Simulation summary

Q: What does r²SCAN molecular dynamics give for the recoil ejection of F from the surface of initially bare α-Al2O3(0001), then modified (O replaced by 2 F: 0.7 per nm²) (kick along the outward normal to the F atom, which has 3 F-Al bonds to the surface and lies 2.33 Å below the highest atom, 1.37 nm² cell at 0 K, one trajectory after a recoil of 14.97 eV)?
A: The gain in potential energy (at 43.19 fs) is 7.72 eV and the gain in potential energy (at 52.34 fs) is 8.55 eV.

Q: What does DFT-r2SCAN give for As on N's site next to B on Ga's site in wurtzite GaN (P63mc) (charge 0, Cs symmetry, atom: the defect's B, with 3 N and 1 As as neighbours)?
A: The single-atom (Einstein) wavenumber (stiffest axis, with all other atoms held) is 759 cm-1, the single-atom (Einstein) wavenumber (middle axis, with all other atoms held) is 621 cm-1 and the single-atom (Einstein) wavenumber (softest axis, with all other atoms held) is 605 cm-1.

Q: What does r²SCAN+rVV10 on rescaled r²SCAN geometries give for chlorine trapped by the palladium vacancy in hexagonal palladium silicide (P-62m, no. 189) (energetically preferred site on the Pd sublattice) (remark: not checked against measurements)?
A: The log10 of the vacancies per host atom needed to trap half of the Cl (100 °C) is -20.3, the log10 of the vacancies per host atom needed to trap half of the Cl (400 °C) is -11.8 and the log10 of the vacancies per host atom needed to trap half of the Cl (800 °C) is -7.8.

Q: What does r²SCAN+rVV10 give for a 2-atom Co cluster on bare bixbyite In2O3(111) (lowest-energy configuration found, surface reaction allowed) (remark: this method missed its lab check; it reacts with the surface, and a lower structure may well be missing; the reference is hcp Co, though this method puts fcc lower)?
A: The energy per atom relative to the bulk metal is 1.39 eV.